Simulation summary

| Compound | Space group | Case | Method | Remark | Shortest interatomic distance from Fe in the bulk crystal (charge state -1) [Å] | q_Löwdin(Fe), bulk, defect charge -1 [e] | Hirshfeld μ(Fe), bulk site, charge state -1 [μ_B] |
|---|---|---|---|---|---|---|---|
| CSi | No. 216 | Si-site Fe at the Si core of the 90° Lomer dislocation, Burgers vector 1/2⟨110⟩, line along ⟨110⟩, glide plane (001), core structure: 5/7 ring, one defect per 12.3 Å of line | DFT-r2SCAN | the crystal between the cell's cores is strongly sheared | 2.00 | 1.36 | 3.64 |